Simulation summary

Formula & Space group & Method & Result \\
\hline
Ba$_{2}$GeAsP & P2$_{1}$/m & r²SCAN+rVV10 & ρλ along the worst axis 223 ×10⁻¹⁶ Ω m² \\
SrAgInSn2 & I-4m2 & DFT-r2SCAN & σ$_{abs}$/V for a small spherical nanoparticle in water at λ = 400–700 nm 12 μm²/μm³; σ$_{abs}$/V for a small spherical nanoparticle in water at λ = 700–1350 nm 5.7 μm²/μm³ \\